Simulation summary

* dissociative attachment process e + PHCl2 → Cl⁻ + PHCl in the gas phase: r2SCAN-D4//ωB97X-D3(BJ) (remark: not checked against measurements) 0 K thermochemical limit for the reaction -0.29 eV
* the gas-phase dissociative electron attachment e⁻ + V(O)H3 → VH3⁻ + O: B2GP-PLYP-D3(BJ)//ωB97X-D3(BJ) (remark: not checked against measurements) 0 K thermochemical limit for the reaction 5.40 eV
* gas-phase dissociative ionization e⁻ + GaBr3(OMe2) → GaBr2(OMe2) + Br⁺ + 2 e⁻: B2GP-PLYP-D3(BJ)//ωB97X-D3(BJ) (remark: not checked against measurements) 0 K thermochemical limit for the reaction 15.48 eV
* gas-phase ion-pair formation e⁻ + BMe(OMe)2 → B(OMe)2⁺ + CH3⁻ + e⁻: ωB97M-V//ωB97X-D3(BJ) (remark: not checked against measurements) 0 K thermochemical limit for the reaction 10.42 eV
* gas-phase dissociative attachment (e + Sn(SH)2 → SH⁻ + Sn(SH)): CCSD(T)//ωB97X-D3(BJ) (remark: not checked against measurements) 0 K thermochemical limit for the reaction 0.83 eV
* gas-phase ion-pair formation e⁻ + NMe2Pr → CH2NMe2⁺ + C2H5⁻ + e⁻, parent molecule: N,N-dimethylpropylamine: PBE0-D3(BJ)//ωB97X-D3(BJ) (remark: not checked against measurements) 0 K thermochemical limit for the reaction 9.21 eV
* gas-phase dissociative electron attachment e⁻ + SiBr(OMe)3 → SiBr(OMe)2⁻ + OCH3: PBE0-D3(BJ)//ωB97X-D3(BJ) (remark: not checked against measurements) 0 K thermochemical limit for the reaction 2.81 eV
* reaction PtOCl(g) + e⁻ → PtO⁺(g) + Cl⁻(g) + e⁻: CCSD(T)//ωB97X-D3(BJ) (remark: not checked against measurements; some of this molecule's thresholds have a large triples correction; a ground state's spin is unsure) 0 K thermochemical limit for the reaction 9.70 eV